compound; symmetry; experiment; theory; VRH shear modulus G [GPa]; Young's modulus (Voigt–Reuss–Hill average) [GPa]
tetragonal silica; I4/mcm, #140; "SiO2 (amorphous, fused silica): shear modulus = 31.2 GPa (listed as c44 of the isotropic solid); SiO2 (amorphous, vitreous silica): Young's modulus = 72 GPa"; PBE+D3(BJ); 27.41; 69.01